First-principles data

| Crystal | Space group | Case | Method | Heat of solution of Au [eV] | Heat of solution of Au at saturation [eV] | Change of volume by one atom of Au [Å³] |
|---|---|---|---|---|---|---|
| ordered Ta₀.₅Nb₀.₅C | R3̄m, no. 166 | dilute limit of Au doping | r2SCAN | 4.49 | 4.49 | 16.1 |
| FeCo7 | Fm-3m | dilute Au solute | r2SCAN | 0.97 | 0.97 | 6.5 |